DFT results

1. amorphous SiO$_2$ with 4.1×10¹⁴ OH/cm², reaction C2F3O2* + H* → CF3COOH at a full inhibitor layer of CF3COOH (bound by CF3COOH + OH* → C2O2F3* + H2O; 3.4 per nm²), 1.45 nm² periodic slab model: transition-state theory on r2SCAN+rVV10 (remark: this method missed its lab check on layers' densities and losses; a lower path may exist; one patch of a glass that a learned potential made; the products lie above the transition state; the slab has a lower form) Arrhenius activation energy of the forward reaction (250 °C) 0.55 eV, log10 of the prefactor of the forward reaction in s⁻¹ (250 °C) 12.2, log10 of the rate constant of the forward reaction in s⁻¹ (250 °C) 6.9